## MgBi2 [Cmcm]
r²SCAN+rVV10 results
layer exfoliation energy: 41.5 meV Å⁻²
exfoliation energy: 132 meV atom⁻¹
interlayer binding energy without relaxation of the isolated layer: 61.0 meV Å⁻²
exfoliation energy from a more stable stacking: 46.9 meV Å⁻²
Fermi-level DOS of the isolated layer: 0.36 per eV per atom

## EuYbH$_2$I$_2$ [#99]
r²SCAN+rVV10 results
layer exfoliation energy: 16.8 meV Å⁻²
exfoliation energy: 46 meV atom⁻¹
vacuum level shift ΔE$_{vac}$ across the layer: 0.02 eV

## arsenic monoselenide (AsSe) [#51]
r²SCAN+rVV10 results
layer exfoliation energy: 11.3 meV Å⁻²
exfoliation energy: 53 meV atom⁻¹
exfoliation energy from a more stable stacking: 19.2 meV Å⁻²
Fermi-level DOS of the isolated layer: 0.09 per eV per atom
band overlap energy of an isolated layer: 0.38 eV

## TaNiS5 [Cmcm]
r²SCAN+rVV10 results
layer exfoliation energy: 20.2 meV Å⁻²
exfoliation energy: 62 meV atom⁻¹
Fermi-level DOS of the isolated layer: 0.16 per eV per atom
monolayer WF: 6.20 eV
layer thickness z$_{max}$ − z$_{min}$ from atomic coordinates: 3.67 Å